r2SCAN+U run on SrFe2(P2O7)2 (space group P-1), (001)-oriented surface, outermost layer half a plane of SrFe, subsurface O finished: surface energy per unit area = 0.98 J/m^2
r2SCAN+rVV10 run on ReOF4 (space group C2/c), (20-1) surface, ending in F over OF finished: isotropic surface stress f (tensile positive) = 0.1 N/m